DFT results

We ran GGA-PBEsol on a Zn(Zr)^{0} center in CoInZnZr in #216 (32-atom host supercell, chemical potentials taken from the elemental phases) and found that its defect formation energy is 2.04 eV.

When a V(Pd)^{0} center (site 1 of 3) in Ba2MgPd4Sb3 in #115 (40-atom host supercell, chemical potentials taken from the elemental phases) is calculated with PET-MAD-S 1.6 (machine-learned potential), the defect formation energy is 1.13 eV.

When a Zn(Al)^{0} center (site 2 of 2) in Al2O6SnZn in #146 (40-atom host supercell, chemical potentials taken from the elemental phases) is calculated with mBEEF (remark: doubtful: it includes the strain energy of another functional's geometry), the defect formation energy is 6.40 eV.

We ran r2SCAN meta-GGA on a neutral Pd vacancy (next to 4 Se and 2 Sn) in Pd2SnSe3 in P-3 (36-atom cell, from the pure elements) and found that its defect formation energy is 1.11 eV.

We ran HSE06 hybrid DFT on a neutral Zn vacancy in La2NiZnO6 in C2/m (40-atom cell, from the pure elements) (remark: doubtful: it includes the strain energy of another functional's geometry) and found that its defect formation energy is 6.36 eV.

We ran r2SCAN+D4 on a neutral Hg vacancy (site 3 of 7) in CdHg7S4Se4 in Pm (32-atom cell, from the pure elements) (remark: doubtful: it includes the strain energy of another functional's geometry) and found that its defect formation energy is 2.43 eV.

When a Hf(i)^{0} center in C2GeHf4S in #187 (32-atom host supercell, chemical potentials taken from the elemental phases) is calculated with r2SCAN meta-GGA (remark: doubtful), the defect formation energy is 2.52 eV.

We ran GGA-PBEsol on an Ag(i)^{0} center in Ag2Au3 in #139 (Ag-rich case, periodic cell with 25 atoms) and found that its defect formation energy is 4.05 eV.

When a v(V)^{0} center (site 1 of 2) in HfMgO6V2 in #146 (40-atom host supercell, chemical potentials taken from the elemental phases) is calculated with r2SCAN-L (remark: doubtful: it includes the strain energy of another functional's geometry), the defect formation energy is 2.29 eV.

We ran r2SCAN meta-GGA on a neutral Au vacancy in CrAuF6 in R-3 (32-atom cell, from the pure elements) (remark: doubtful) and found that its defect formation energy is 1.39 eV.

We ran SevenNet-0 (machine-learned potential) on an O(i)^{0} center in Ag14GaGe in #38 (32-atom host supercell, chemical potentials taken from the elemental phases) and found that its defect formation energy is -0.89 eV.

When an O(i)^{0} center in AgF6Fr2K in #225 (30-atom host supercell, chemical potentials taken from the elemental phases) is calculated with GGA-PBEsol (remark: doubtful: the cell isn't fully relaxed), the defect formation energy is 3.55 eV.

When a V(C)^{0} center (site 5 of 5) in C5MoTiZr3 in #8 (30-atom host supercell, chemical potentials taken from the elemental phases) is calculated with r2SCAN meta-GGA, the defect formation energy is -0.57 eV.

When a neutral Al-on-Hf antisite in Hf3Au2CuAl3 in P31m (27-atom cell, from the pure elements) is calculated with MACE-MPA-0 (machine-learned potential), the defect formation energy is 0.77 eV.

We ran HSE06 hybrid DFT on a Sr(Mg)^{0} center in In9Mg2Sr in #123 (24-atom host supercell, chemical potentials taken from the elemental phases) (remark: doubtful: it includes the strain energy of another functional's geometry) and found that its defect formation energy is -0.88 eV.

When a v(V)^{0} center (site 1 of 3) in C6HfTa2V3 in #99 (48-atom host supercell, chemical potentials taken from the elemental phases) is calculated with PET-MAD-S 1.6 (machine-learned potential), the defect formation energy is 4.23 eV.

We ran r2SCAN meta-GGA on a V(Al)^{0} center (site 4 of 5) in Al7CuNiPt3 in #38 (24-atom host supercell, chemical potentials taken from the elemental phases) and found that its defect formation energy is 2.64 eV.

We ran r2SCAN meta-GGA on a La(i)^{0} center in LaPtSb in #186 (24-atom host supercell, chemical potentials taken from the elemental phases) and found that its defect formation energy is 2.14 eV.

We ran r2SCAN meta-GGA on a V(Al)^{0} center (site 1 of 3) in Al3W in #25 (Al-rich case, periodic cell with 32 atoms) and found that its defect formation energy is 1.28 eV.

When a neutral He interstitial in Ca4Sn3GeN8 in R-3m (32-atom cell, from the pure elements) is calculated with TPSS (remark: doubtful: it includes the strain energy of another functional's geometry), the defect formation energy is 2.16 eV.

When a V(Sn)^{0} center (site 1 of 3) in PbS4Sn3 in #6 (32-atom host supercell, chemical potentials taken from the elemental phases) is calculated with HSE06 hybrid DFT (remark: doubtful: it includes the strain energy of another functional's geometry), the defect formation energy is 2.07 eV.

When a V(C)^{0} center in CMg2OSc6 in #225 (40-atom host supercell, chemical potentials taken from the elemental phases) is calculated with MACE-MPA-0 (machine-learned potential), the defect formation energy is 2.51 eV.

When a V(H)^{0} center in BaH4O4P2 in #68 (44-atom host supercell, chemical potentials taken from the elemental phases) is calculated with r2SCAN+D3(BJ), the defect formation energy is 1.52 eV.

When a Pt(Pd)^{0} center in BCaPdPt3 in #191 (36-atom host supercell, chemical potentials taken from the elemental phases) is calculated with optB88-vdW (remark: doubtful: it includes the strain energy of another functional's geometry), the defect formation energy is -0.05 eV.